Simulation summary

| Formula | System | Functional | Remark | Result |
|---|---|---|---|---|
| fluorinated monoclinic ZrO2(-111) with a surface F density of 18.0 × 10¹⁴ cm⁻² | surface Zr atom (bonded to 3 O and 4 F; 2.3 Å below the surface's top heavy atom; one of 3 alike) | r2SCAN on r2SCAN+rVV10 geometries | the surface is metastable, as it has a lower form | ground-state QTAIM charge of Zr 2.72 e; final-state partial charge on Zr from Bader analysis, including the charge of the core hole 2.81 e |
| dissociative electron capture by gaseous BH2(PH3) to give BH(PH3)⁻ and atomic hydrogen | - | CCSD(T)//ωB97X-D3(BJ) | not checked against measurements | minimum energy thermochemically required for the reaction at 0 K 3.70 eV |
| the intermediate in the aqueous cleavage of the B-O bond of B(OH)2-OSi(OH)3 (a cluster model of borosilicate glass) by F⁻ with NH4⁺ | 3 further explicit waters, etchant at 1 mol/L, its parts already together, associative path; at this point: adduct | B3LYP-D4/C-PCM | - | d(B–O) for the bond to the leaving group 1.446 Å; d(B–F) of the new bond 1.472 Å; angle between the newly formed bond and the leaving-group bond 107 ° |
| amorphous InGaZnO4 (cooled at 270 K/ps) | O atom (bonded to 1 Ga and 3 Zn; 2.53 Å from the defect) at an O vacancy holding two H (charge 0; as two H on metals; the missing O was bonded to 1 In, 1 Ga and 2 Zn; nearest metals Ga at 1.8 Å, Zn at 2.0 Å, In at 2.2 Å, Zn at 2.3 Å and In at 3.6 Å) | DFT-r2SCAN | such values missed their lab check; a learned potential made the glass; the sign means little, as η is near 1 | ¹⁷O quadrupole coupling C_Q (eQV_zz/h) -2.20 MHz; electric field gradient asymmetry parameter 0.91 |
| amorphous SiO2 with 4.1 OH per 100 Å² of surface | reaction O-H* + Ru(tmm)(CO)3 → O-Ru(CO)3(tmm·H)* (Ru(tmm)(CO)3 = tricarbonyl(trimethylenemethane)ruthenium) at a full inhibitor layer of 2,2,6,6-tetramethyl-3,5-heptanedione (enol) (bound by Hthd + OH* → C11H19O2* + H2O; 1.4 per nm²), 1.45 nm² periodic slab, gas held at 10 Pa | transition-state theory on ωB97M-V//r2SCAN+rVV10 | not checked against measurements; an unconfirmed saddle; one patch of a glass that a learned potential made; the product can fall back, so it assumes a further step that takes 1 s; the reference layer relaxed to a lower form; the slab has a lower form; with estimated vibrations | log10(net TOF / s⁻¹) at 150 °C, without competing reactions -19.7; log10(net TOF / s⁻¹) at 250 °C, without competing reactions -18.7; log10(net TOF / s⁻¹) at 350 °C, without competing reactions -18.0 |
| monoclinic Ga2O3 | substitutional Se on the O site (Se_O), global-minimum configuration found for each charge state | DD-r2SCAN | not checked against measurements | minimum principal component of the elastic dipole tensor for q = 0 (positive = expansive) 15.4 eV; middle principal value of the elastic dipole tensor P_ij at q = 0 (positive = expands the crystal) 18.0 eV; largest principal value of the elastic dipole tensor in charge state 0 (positive for lattice expansion) 24.8 eV |
| gas-phase reaction Mg(acnac)2 → Mg(acnac) + acnac | acnac: 4-methylamino-3-penten-2-onato | a collision-limit estimate on CCSD(T)//PBE0-D3(BJ) | not checked against measurements | maximum possible log10 k∞ at 200 °C, k∞ in s⁻¹ -33.7; maximum possible log10 k∞ at 300 °C, k∞ in s⁻¹ -24.2; maximum possible log10 k∞ at 400 °C, k∞ in s⁻¹ -17.5 |
| gaseous PtH(SiH3)(PF3)3 | - | ωB97X-D3(BJ) | - | dipole moment 0.55 D |